Simulation summary

crystal; symmetry; theory; remark; E − E(I-42m order, 100% unlike pairs) [meV per atom]
Na2ZnSnSe4 (sodium zinc tin selenide); Fmm2; r2SCAN+rVV10; doubtful: it includes the strain energy of another functional's geometry; 21.90